MnCuIn2S4 [Amm2, no. 38] by HSEsol → total magnetic moment per atom 0.5 Bohr magnetons per atom
CaY3Al8 [R3m] by PBEsol → volume per atom 20 Å^3/atom